Crystal & Symmetry & Case & Theory & Remark & Calculated band gap [eV] \\
\hline
tetragonal Br2 Cl4 Pt1 Tl2 & I4/mmm, tetragonal & - & HSE & - & 2.49 \\
BaNiAuP & #129 & (100) slab, slab thickness = 5.8 Å & HSE & - & 0.00 \\
Hf$_{2}$TiSnS$_{6}$Se$_{2}$ & #8 & - & HSE06+D3(BJ) & doubtful & 0.37 \\
WCr & #221 & - & HSE12 & - & 0.00 \\
Ca$_{3}$Ga$_{4}$Si$_{2}$ & - & (110)-oriented film, thickness ≈ 8 Å, indices referred to the ordered cell, Sr substituted for the outermost Ca & HSE & - & 0.00 \\
Ba2FeSe & P21/m & - & HSE & - & 0.00 \\
Cs$_{4}$BiSbO$_{5}$ & #8 & - & DSH & - & 5.15 \\
Cs$_{2}$TeCl$_{4}$Br$_{2}$ & #139 & (100) slab, slab thickness = 7.5 Å & HSEsol & - & 3.41 \\
LiNbO$_{2}$ & #160 & - & HSE & - & 2.48 \\
BaSrGe$_{3}$ & #63 & (100) slab, slab thickness = 9.7 Å & HISS & - & 0.00 \\
HfTi$_{2}$Al$_{2}$ & - & (100)-oriented film, thickness ≈ 7 Å, indices referred to the ordered cell, In substituted for the outermost Al & DFT-LDA & - & 0.00 \\
Ti2RuNiSb2 & I-42d & (110) surface, 6.3 Å film & HISS & - & 0.70 \\